Computed values

Calculations on ZrO2 (polar orthorhombic, No. 29) doped with La on 3.12% of cation sites and Cl on 1.56% of anion sites (stress-free, one quasi-random Zr31LaO63Cl cell, uniform polarization reversal with the polar and spacer layers swapping roles) with HSE06 on r2SCAN+rVV10 geometries (remark: not checked against measurements; the band's highest image may be no saddle; may be too low, as this method's own top may lie elsewhere; another path to the same state is lower) yield a ferroelectric switching energy barrier of 25.8 meV per formula unit.
With HSE06 on r2SCAN geometries, we obtain for an O atom (bonded to 1 In, 1 Ga and 1 Zn; 3.46 Å from the defect) at interstitial H (charge -1; as H on metal; nearest metals Ga at 1.5 Å, In at 2.3 Å, Ga at 3.4 Å, Ga at 3.7 Å and Zn at 3.8 Å) in In-Ga-Zn oxide (amorphous, 3:2:1 metal atomic ratio) (remark: such values missed their lab check; a learned potential made the glass; usually not the lowest form at this charge; includes a lasting rearrangement of the glass) a nuclear quadrupole coupling constant C_Q of ¹⁷O of 6.36 MHz.
With GGA-PBEsol, we obtain for S_Si at the coincidence-site interface between C54 TiSi2(001) and wz-AlN(000-1) terminated by N (one solute atom per 0.79 nm², matched at 4:9 surface cells, rotated by 0.1°, AlN strained by 2.5% and 1.9%, with a the shortest axis and c the longest) (remark: not checked against measurements; an idealized interface, with no sites tried inside the AlN) a lowest segregation energy, referenced to a substitutional site in bulk TiSi2 (negative values favour segregation) of -0.58 eV.
With HSE06 ΔSCF, we obtain for an O atom (bonded to 3 Si at 1.74 to 1.77 Å; 4.5 Å from the defect's centre; 5.7 Å into the amorphous SiO2 from the interface) at an O vacancy (charge +2; 3.2 Å into the amorphous SiO2 from the interface) in a stack of amorphous SiO2 on amorphous InGaZnO4 (remark: atoms' shifts narrowly missed their lab check; one small model of the interface; includes a wider rearrangement of the stack; atoms move off their sites; not converged with the cell's size) an O 1s CLS vs. the same atom with the defect absent of 3.25 eV.
With optB88-vdW//rev-vdW-DF2, we obtain for Cu(P(CH3)3)Cp adsorbed on Al-terminated θ-CuAl2(001) precovered with 6.0 C2H5 per nm² (1.83 nm² cell) (remark: the same calculation in rev-vdW-DF2 missed its lab check on clean surfaces; the search may have missed a lower arrangement of the layer) a formation energy (against Cu(P(CH3)3)Cp(g)) of -0.79 eV.
Calculations on interstitial B (B_{i}) diffusion in Ta [P42/mnm] with r²SCAN (remark: this method missed its lab check on diffusivities) yield a migration energy for three-dimensional diffusion excluding zero-point energy of 1.10 eV and a zero-point-corrected energy barrier to three-dimensional migration of 1.07 eV.
Calculations on the reaction O-Ti(C5Me5)(OMe)2* + O3 → O-Ti(OMe)2(C5Me5O3)* (oxidant's insertion; following O-H* + Ti(C5Me5)(OMe)3 → O-Ti(C5Me5)(OMe)2* + MeOH; the grafted Ti is bonded to one O of the surface) on α-cristobalite SiO2(101) with 4.9 single silanols per nm² (1.63 nm² cell) with transition-state theory on RPBE//r2SCAN+rVV10 (remark: not checked against measurements; one determinant describes ozone poorly; this method's largest rise lies between other states) yield a log10 of the number of barrier crossings per second per free site from the gas at 1 Torr, 100 °C of -7.3, a log10 of the number of barrier crossings per second per free site from the gas at 1 Torr, 200 °C of -5.4, a log10 of the number of barrier crossings per second per free site from the gas at 1 Torr, 300 °C of -4.2 and a log10 of the number of barrier crossings per second per free site from the gas at 1 Torr, 400 °C of -3.3.
Calculations on P replacing Ni at the coincident-site interface formed by Si-terminated NiSi2(111) and Ta-terminated WC-type TaN(0001) (one solute atom per 0.88 nm², matched at 7:12 surface cells, rotated by 10.9°, TaN strained by -1% and -1%) with r²SCAN (remark: not checked against measurements; an idealized interface, with no sites tried inside the TaN; the solute relaxes over 1 Å off that site) yield a lowest segregation energy, referenced to a substitutional site in bulk NiSi2 (negative values favour segregation) of -1.58 eV.
Calculations on an O atom (neighbours Ga at 1.87 Å (which has 4 O), Ga at 1.88 Å (4 O), Ga at 1.97 Å (4 O); 1.99 Å from the defect) at an O vacancy (charge +2; the missing O was bonded to 1 In and 2 Ga; nearest metals Ga at 2.1 Å, Ga at 2.3 Å, In at 2.4 Å, Ga at 3.1 Å and Ga at 3.2 Å) in amorphous In-Ga oxide (In:Ga = 1:5) with LAK ΔSCF on r2SCAN geometries (remark: not checked against measurements; a learned potential made the glass; includes a lasting rearrangement of the glass; without the cell's charged background, about 0.2 eV higher per unit of positive charge) yield an oxygen 1s core-level binding energy minus its mean value in the film without defects of 0.57 eV.
Calculations on CH3CH(CH3)OH on Ru(0001) with 11.8 preadsorbed F atoms per nm² (1.02 nm² cell) with rev-vdW-DF2 yield a nearest-neighbour O_ads–Ru_surf distance of 2.09 angstrom, an intra-adsorbate C–C bond length of 1.51 angstrom and an adsorbate C–O bond length of 1.51 angstrom.
With HSE, we obtain for substitutional As at the Si site near the interface between SiO2 and the polar faces of 4H-SiC (2.5 Å into the amorphous SiO2 from interface 2, the C face, (000-1), of 4H-SiC against SiO2, at a site bonded to 1 C + 3 O, Fermi level at the VBM of 4H-SiC, against grey As and Si) (remark: one site in one model; its depth differs with its charge; not checked against measurements) a formation energy of the defect with charge q = +1 of 3.78 eV.
With LC-ωPBE-D3(BJ)/SMD//B3LYP-D4, we obtain for the aqueous Si(SiH3)3–Cl + H3O⁺ acid hydrolysis reaction (Si–Cl cleavage, cluster model of Si following a halogen etch) (4 further explicit waters, etchant at 1 mol/L, associative path) (remark: this method missed its lab check; probably too high, as the hydronium must stay beside the bond) a Gibbs energy of activation at 25 °C taken as the largest increase from the reactants or any preceding minimum of 50.9 kJ mol⁻¹ and a log10 k (Eyring, per bond, k in s⁻¹, 25 °C, 1 M etchant) of 3.9.
Calculations on Fe on Si's site in Si2CN4 [Aea2] with DD-RSH-CAM (remark: less sure for a partly filled d or f shell; the carriers may be the host's own; a charge may not be stable; this method missed its lab check) yield a charge-state transition level (2+/1+) referenced to the VBM of 0.42 eV and a charge-state transition level (2+/1+) under the CBM of 7.03 eV.
Calculations on an O atom (bonded to 1 In, 1 Ga and 2 Zn; 3.46 Å from the defect) at interstitial H (charge -1; as H on metal; nearest metals Zn at 1.6 Å, Zn at 1.7 Å, Zn at 2.8 Å, Zn at 2.8 Å and Ga at 3.0 Å) in amorphous In-Ga-Zn oxide (In:Ga:Zn = 2:1:3) with HSE06 on r2SCAN geometries (remark: such values missed their lab check; a learned potential made the glass; usually not the lowest form at this charge) yield a nuclear quadrupole coupling constant C_Q of ¹⁷O of 1.58 MHz.
Calculations on Ga on the As sublattice at the Ga-terminated core of the 60° perfect dislocation in GaAs [F-43m] (Burgers vector 1/2⟨110⟩, line along ⟨110⟩, glide plane (111), core structure: glide set, with a 5/7 ring and a single period, one defect per 16.0 Å of line) with HSE06 on r2SCAN geometries (remark: the same calculation in r2SCAN missed its lab check in Si; includes the potential of a charged line, which depends on the cell) yield a defect–dislocation binding energy at E_F = E_V + 0.17 eV, positive for attraction of 1.35 eV and a defect–dislocation binding energy at E_F = E_V + 1.08 eV, positive for attraction of 1.24 eV.
Calculations on W on the Hf sublattice at the 180° domain boundary on (100) in polar orthorhombic HfO2 (Pca2_1, No. 29) (with the tetragonal pattern kept and the polar layers in register, charge +2, defect at (0, 0, 0) of the non-polar parent's cell, one defect per 51 Å² of wall) with r2SCAN+rVV10 yield a d_min(W) at the lowest-energy domain-wall site of 1.83 angstrom, a q_Bader(W) at the most stable domain-wall site of 3.15 e, a shortest tungsten bond in the energetically preferred domain of 1.83 angstrom and a Bader charge on W in the energetically favored domain of 3.15 e.